DFT results

[PBEsol] Sr₂HfZrO₆ in P4/mmm, constrained to the Ba₂HfZrO₆ lattice: average nearest-neighbour interatomic distance = 2.248 Å, mean distance between the strontium site and the 12 closest atoms = 2.945 Å